Calculated properties

Compound	Space group	Functional	Result
Al23B50	P-1	r²SCAN	average volume of aluminum atoms by Bader partitioning 4.1 Å3; average volume of boron atoms by Bader partitioning 10.6 Å3
La2Rh2Ir5	R-3m	r²SCAN	average volume of lanthanum atoms by Bader partitioning 19.1 Å3; average volume of rhodium atoms by Bader partitioning 15.5 Å3; average volume of iridium atoms by Bader partitioning 18.8 Å3